crystal & symmetry & theory & remark & N(E) within ~0.2 eV of E$_F$ [states/eV per atom] & spin polarisation of the electronic states near the Fermi level [%] & maximum spin magnetic moment on a single atom [μ_B] \\
\hline
Ti-Nb-Co compound Ti$_4$NbCo$_5$ & P4/mmm, No. 123 & rMS-RPBEl & doubtful & 0.749 & 32.11 & 1.153 \\